Mg2GdPt9 (R-3m, #166), in the Mg2GdNi9 lattice by DFT-HSE06 (remark: doubtful) → net magnetic moment μ 0.6 Bohr magnetons per atom
MnB4 (Immm), +1% biaxial strain in the (001) plane by DFT-r2SCAN → net magnetic moment μ 0.1 Bohr magnetons per atom
CuV3O8 (C2/m, #12) by WC (remark: doubtful: the result may have an error that comes from the set-up or the analysis) → net magnetic moment μ 0.0 Bohr magnetons per atom
Cs2NaFeClF5 (I4mm, #107) by DFT-PBEsol → net magnetic moment μ 0.5 Bohr magnetons per atom
YbMnIn5 (P4/mmm) by DFT-r2SCAN (remark: 4f moments left out) → net magnetic moment μ 0.5 Bohr magnetons per atom
Ti2Cu3 (I4/mmm, #139), (001) biaxial strain, ε = +1% by DFT-r2SCAN → net magnetic moment μ 0.3 Bohr magnetons per atom
calcite-type MnCO3, +1% axial strain in the [0001] direction by DFT (LDA) → net magnetic moment μ 0.0 Bohr magnetons per atom
Mg2Mn2S3Se (R3m, #160), in the Mg2Cd2S3Se lattice by TASK → net magnetic moment μ 1.2 Bohr magnetons per atom
Ag2Cr2SnS6 (C2/m, #12), 67% unlike-species pairs, C2/m ordering by DFT-HSE06 → net magnetic moment μ 0.5 Bohr magnetons per atom
CoRu7 (Fm-3m, #225), in the CoNi7 lattice by r2SCAN+rVV10 → net magnetic moment μ 0.0 Bohr magnetons per atom
TlMnBr3 (Pm-3m, #221), in the TlMnCl3 lattice by DFT-r2SCAN → net magnetic moment μ 0.0 Bohr magnetons per atom
VInSbF6 (P3), spins up-up-down by rev-vdW-DF2 → net magnetic moment μ 0.1 Bohr magnetons per atom
CrNiF6 (R-3, #148), (0001) biaxial strain, ε = -2% by DFT-HSE06 → net magnetic moment μ 0.0 Bohr magnetons per atom
CuF2 (Pa-3) by BEEF-vdW → net magnetic moment μ 0.3 Bohr magnetons per atom
Mn4Co3Pd (P4/mmm) by DFT (LDA) (remark: doubtful: it relaxed to a cell whose proportions differ from the given one's by over 8%) → net magnetic moment μ 1.8 Bohr magnetons per atom
TiNbCo4Ag2 (P-4m2, #115) by DFT (LDA) → net magnetic moment μ 0.1 Bohr magnetons per atom
MnFeNiB (I-4) by DFT-PBE → net magnetic moment μ 0.4 Bohr magnetons per atom
PuO (R-3m, #166), uniaxial strain ∥ [1-100]: +2.4%, transverse dimensions constant by DFT-r2SCAN → net magnetic moment μ 0.0 Bohr magnetons per atom
Co3AlNi4 (P2/m, #10) by DFT-r2SCAN → net magnetic moment μ 0.9 Bohr magnetons per atom
RbReF6 (R-3m, #166) by optB86b-vdW → net magnetic moment μ 0.2 Bohr magnetons per atom
Mn2AlIn (P4/mmm, #123) by DFT (LDA) → net magnetic moment μ 1.2 Bohr magnetons per atom
Co5Ru4 (I4/mmm, #139) by DFT-PBEsol → net magnetic moment μ 0.1 Bohr magnetons per atom
NpOSe (P4/nmm, #129), +2.4% axial strain in the [100] direction by optB88-vdW+U (remark: doubtful: the cells may be in different spin or electronic states, so their differences needn't come from the stated change) → net magnetic moment μ 1.0 Bohr magnetons per atom
Fe2Cr3O8 (R3m, #160) by DFT-PBEsol → net magnetic moment μ 0.4 Bohr magnetons per atom
IrIn2BiO8 (Cmmm), +1.6% biaxial strain in the (001) plane, other dimensions held by DFT-r2SCAN → net magnetic moment μ 0.2 Bohr magnetons per atom
Sc3Co2Al4 (P-6), spins ferromagnetic by DFT (LDA) → net magnetic moment μ 0.0 Bohr magnetons per atom
NbCo2 (P63/mmc, #194), uniaxial strain ∥ [0001]: -1.5%, transverse dimensions constant by HISS → net magnetic moment μ 1.5 Bohr magnetons per atom
CaCuFeGe2 (I-4m2, #119), +2.4% biaxial strain parallel to (001), zero out-of-plane strain by DFT-PBEsol (remark: not the ground state) → net magnetic moment μ 0.5 Bohr magnetons per atom
W2TiVO8 (Cmmm, #65) by DFT-HSE06 (remark: not the ground state) → net magnetic moment μ 0.2 Bohr magnetons per atom
Ni6FeIr (P-3m1) by BEEF-vdW → net magnetic moment μ 0.9 Bohr magnetons per atom
Sr2CrTaO6 (Fm-3m), spins ferromagnetic by DFT-PBEsol → net magnetic moment μ 0.3 Bohr magnetons per atom
Cr2P (Pnma, #62) by AM05 → net magnetic moment μ 0.3 Bohr magnetons per atom